First-principles data

compound, system, method, remark, result
gas-phase reaction Ge(NMe2)2 → Ge(NMe2) + NMe2, -, CCSD(T)//PBE0-D3(BJ), not checked against measurements, bond dissociation enthalpy at 298 K 287.0 kJ/mol
the gas-phase reaction Sb(NEtMe)3 → Sb(NEtMe)2 + NEtMe, -, r2SCAN-D4//PBE0-D3(BJ), not checked against measurements, bond dissociation enthalpy at 298 K 203.9 kJ/mol
the gas-phase reaction Si(NMe2)3(OEt) → Si(NMe2)2(OEt) + NMe2, -, ωB97M(2)//PBE0-D3(BJ), not checked against measurements, bond dissociation enthalpy at 298 K 425.8 kJ/mol
gas-phase reaction Sc(NHMe)3 → Sc(NHMe)2 + NHMe, -, CCSD(T)//PBE0-D3(BJ), not checked against measurements, bond dissociation enthalpy at 298 K 396.7 kJ/mol
gas-phase reaction B(NMe2)(OiPr)2 → B(NMe2)(OiPr) + OiPr, -, CCSD(T)//PBE0-D3(BJ), not checked against measurements, bond dissociation enthalpy at 298 K 540.3 kJ/mol
gas-phase reaction W(CO)5(CNMe) → W(CO)5 + CNMe, CNMe: methyl isocyanide, CCSD(T)//PBE0-D3(BJ), -, bond dissociation enthalpy at 298 K 205.6 kJ/mol
gas-phase reaction Si(NSi2H6)(OMe)3 → Si(OMe)3 + NSi2H6, NSi2H6: disilylamido, ωB97M-V//PBE0-D3(BJ), not checked against measurements, bond dissociation enthalpy at 298 K 523.4 kJ/mol; Gibbs energy of reaction at 298 K and 1 bar 462 kJ/mol; Gibbs energy of reaction at 500 K and 1 bar 421 kJ/mol; Gibbs energy of reaction at 700 K and 1 bar 380 kJ/mol
gas-phase reaction Si(NMe2)(OiPr)3 → Si(OiPr)3 + NMe2, -, PBE0-D3(BJ), not checked against measurements, bond dissociation enthalpy at 298 K 409.7 kJ/mol; reaction entropy at 298 K and 1 bar 208 J/(mol K)